DFT results

An O atom (bonded to 1 In, 1 Ga and 2 Zn; to 2 In and 2 Zn without the defect; 2.28 Å from the defect) at an O vacancy holding one H (charge -1; as H on metal; the missing O was bonded to 2 Ga and 1 Zn; nearest metals Zn at 1.5 Å, Ga at 1.7 Å, Ga at 2.1 Å, In at 3.3 Å and In at 3.8 Å) in low-density a-InGaZnO4 (ρ = 5.24 g/cm³) was studied in DFT (r2SCAN) (remark: not checked against measurements; a learned potential made the glass; metals trap two of the electrons, and in HSE06 such forms are almost never as stable as charge +1; without the cell's charged background, about 0.2 eV higher per unit of positive charge; with the core hole its sign may differ), where its O 1s XPS binding energy shift (initial-state approximation) referenced to the mean of all O sites in the defect-free film equals -0.06 eV and its O 1s binding energy shift without final-state effects, relative to the same atom in the absence of the defect equals 0.31 eV.